Calculated properties

| crystal | system | method | remark | result |
|---|---|---|---|---|
| am-SiO₂ with a surface OH concentration of 4.1 per nm² | N atom (in C5H15N2Si; bonded to 2 C and Si; accepting an H bond from O) of the adsorbed product of the step O-H* + SiMe2(NMe2)2 → O-SiMe(NMe2)2* + CH4, θ = 0.69 nm⁻² | r2SCAN ΔSCF on r2SCAN+rVV10 geometries | its lab check passed, but had no case like this; one small patch, and a learned potential made the glass; the surface is metastable, as it has a lower form; the product may have lower forms | core-level N 1s binding energy (from the vacuum level of the adsorbate-free surface, calibrated to one measured line) 404.41 eV |
| β-Si₃N₄(0001) (6.0 NH₂/nm², 6.0 NH/nm²) | surface N atom (bonded to 2 H, and to C of the adsorbate; donating an H bond to N; 0.8 Å above the adsorbate-free surface's top heavy atom) beside reacted CO (turned into CH2NO (with NH2 from the slab, on Si)), θ = 0.67 nm⁻² | HSE06 ΔSCF on r2SCAN+rVV10 geometries | its lab check passed, but had no case like this; other products may be lower | core-level N 1s binding energy (from the vacuum level of the adsorbate-free surface, calibrated to one measured line) 403.50 eV; core-level N 1s binding-energy shift (relative to the substrate's own line) 3.06 eV |